DFT results

ωB97M-V//PBE0-D3(BJ) predicts that the gas-phase reaction GaH2(SMe) → GaH + MeSH (remark: not checked against measurements) has a molar enthalpy of reaction, Δ_rH_m, at 298 K of 146.5 kJ mol⁻¹, a reaction free energy at 298 K and 1 bar of 106 kJ mol⁻¹, a reaction free energy at 500 K and 1 bar of 78 kJ mol⁻¹ and a reaction free energy at 700 K and 1 bar of 51 kJ mol⁻¹.
CCSD(T)//PBE0-D3(BJ) predicts that the gas-phase reaction Ir(cod)Cp → Ir(cod) + Cp (cod: 1,5-cyclooctadiene) (remark: not checked against measurements) has a 298 K enthalpy of reaction of 484.0 kJ mol⁻¹.
r2SCAN-D4//PBE0-D3(BJ) gives the gas-phase reaction Sn(NEtMe)4 → SnH(NEtMe)3 + MeN=CHMe (remark: not checked against measurements) a molar enthalpy of reaction, Δ_rH_m, at 298 K of 76.4 kJ mol⁻¹.
ωB97M-V//PBE0-D3(BJ) gives the gas-phase reaction TaCl4(NHiPr) → TaHCl4 + HN=CMe2 (remark: not checked against measurements) a molar enthalpy of reaction, Δ_rH_m, at 298 K of 191.5 kJ mol⁻¹, a reaction free energy at 298 K and 1 bar of 139 kJ mol⁻¹, a reaction free energy at 500 K and 1 bar of 102 kJ mol⁻¹ and a reaction free energy at 700 K and 1 bar of 65 kJ mol⁻¹.
CCSD(T)//PBE0-D3(BJ) gives the gas-phase reaction CH3C(O)NCH2 → CH2NCO + CH3 a 298 K enthalpy of reaction of 296.8 kJ mol⁻¹.
r2SCAN-D4//PBE0-D3(BJ) predicts that the gas-phase reaction SiH3N(C(CH3)(NCH3))(CH3) → SiH3N(C(CH3)(N))(CH3) + CH3 (remark: not checked against measurements) has a 298 K enthalpy of reaction of 297.9 kJ mol⁻¹.
ωB97M-V//ωB97X-D3(BJ) predicts that the abstraction InF3(g) + CH3(g) → InF2(g) + CH3F(g) has a H(products) − H(reactants) at 298 K of -40.4 kJ mol⁻¹, a molar Gibbs energy change on reaction at 100 °C and a pressure of 1 bar of -43.9 kJ mol⁻¹, a molar Gibbs energy change on reaction at 200 °C and a pressure of 1 bar of -44.3 kJ mol⁻¹, a molar Gibbs energy change on reaction at 300 °C and a pressure of 1 bar of -44.5 kJ mol⁻¹ and a molar Gibbs energy change on reaction at 400 °C and a pressure of 1 bar of -44.4 kJ mol⁻¹.
ωB97M(2)//PBE0-D3(BJ) gives the gas-phase reaction MoOCl4 → MoCl4 + O (remark: not checked against measurements) a 298 K enthalpy of reaction of 483.5 kJ mol⁻¹.